[PBE] Ti3NbAl2C2 (P-3m1), ordered P-3m1 structure with 0% unlike-atom pairs (remark: doubtful: it includes the strain energy of another functional's geometry): ΔE vs. P3m1 order = 11.36 meV atom⁻¹
[LDA] AuSb2GaTe5 (P-3m1), ordered P-3m1 structure with 33% unlike-atom pairs (remark: doubtful: it includes the strain energy of another functional's geometry): ΔE vs. P3m1 order = -0.018 meV atom⁻¹
[vdW-DF-cx] MoSSe (P-6m2) (remark: doubtful: it includes the strain energy of another functional's geometry): ΔE vs. P3m1 order = 2.136 meV atom⁻¹
[PBEsol] HfTaNbC3 (P-3m1), ordered P-3m1 structure with 33% unlike-atom pairs (remark: doubtful: it includes the strain energy of another functional's geometry): ΔE vs. P3m1 order = 2.158 meV atom⁻¹
[PBEsol] ZrNbN2 (R-3m) (remark: doubtful): ΔE vs. P3m1 order = -11.23 meV atom⁻¹
[PET-OMat-S (machine-learned potential)] AlBP2 (P1), P1 order: ΔE vs. P3m1 order = -45.12 meV atom⁻¹
[r2SCAN+rVV10] W2SSe3 (P-3m1), P-3m1 order with 20% unlike pairs (remark: doubtful: it includes the strain energy of another functional's geometry): ΔE vs. P3m1 order = 0.765 meV atom⁻¹
[PBE] Mo2Cr2CN3 (P-3m1) (remark: doubtful: it includes the strain energy of another functional's geometry): ΔE vs. P3m1 order = -0.158 meV atom⁻¹
[r2SCAN+rVV10] AlSb2PTe5 (P-3m1), ordered P-3m1 structure with 33% unlike-atom pairs (remark: doubtful: it includes the strain energy of another functional's geometry): ΔE vs. P3m1 order = 1.370 meV atom⁻¹
[optB88-vdW] WSSe (P-3m1), P-3m1 order with 10% unlike pairs (remark: doubtful: it includes the strain energy of another functional's geometry): ΔE vs. P3m1 order = -0.374 meV atom⁻¹
[optB88-vdW] In4SeS3 (P-3m1), ordered P-3m1 structure with 17% unlike-atom pairs (remark: doubtful: it includes the strain energy of another functional's geometry): ΔE vs. P3m1 order = 0.038 meV atom⁻¹
[PBE] In2AsSb (Pmc21): ΔE vs. P3m1 order = -10.00 meV atom⁻¹